intermetallic CaPt₃In₂ (space group P6/mmm, hexagonal)
functional: r²SCAN
spectral width of the hyperbolic regime: 0.00 eV
interband ε2 averaged over 800–2500 nm: 32

strontium gold silicide Sr₃Au₄Si₄ (space group Immm, orthorhombic)
functional: r²SCAN
spectral width of the hyperbolic regime: 0.35 eV
interband ε2 averaged over 800–2500 nm: 28

barium rhodium platinum boride Ba₃RhPt₆B₂ (space group R3̄m, rhombohedral)
functional: r²SCAN
spectral width of the hyperbolic regime: 0.00 eV
interband ε2 averaged over 800–2500 nm: 38

intermetallic Ca₂Ag₃Au₂ (space group C2/m, monoclinic)
functional: r²SCAN
spectral width of the hyperbolic regime: 0.00 eV
interband ε2 averaged over 800–2500 nm: 32

intermetallic Y₂CoPdAl₄ (space group Amm2, orthorhombic)
functional: r²SCAN
spectral width of the hyperbolic regime: 0.00 eV
interband ε2 averaged over 800–2500 nm: 28

LaMgRhSn2 (space group P4/nmm)
functional: r²SCAN
spectral width of the hyperbolic regime: 0.00 eV
interband ε2 averaged over 800–2500 nm: 19

intermetallic Y₂Mg₅ (space group Ibam, orthorhombic)
functional: r²SCAN
spectral width of the hyperbolic regime: 0.00 eV
interband ε2 averaged over 800–2500 nm: 40

intermetallic Rh₃IrSn₄ (space group Pm, monoclinic)
functional: r²SCAN
spectral width of the hyperbolic regime: 0.00 eV
interband ε2 averaged over 800–2500 nm: 19